DFT results

Calculations on an O atom (bonded to 3 In and 1 Ga; to 2 In and 1 Ga without the defect; 2.46 Å from the defect) at an O vacancy (charge 0; the missing O was bonded to 1 In and 2 Ga; nearest metals Ga at 1.5 Å, In at 1.7 Å, Ga at 2.5 Å, Zn at 3.3 Å and In at 3.4 Å) in low-density a-InGaZnO4 model with ρ = 5.53 g·cm⁻³ with r2SCAN meta-GGA (remark: such values missed their lab check; a learned potential made the glass) yield a quadrupole coupling C_Q of ¹⁷O of -2.22 MHz and a field-gradient asymmetry η of 0.24.